Calculated properties

Compound, Space group, Functional, Volume per atom [A^3/atom]
Y2Ag3, I4/mmm, r²SCAN, 22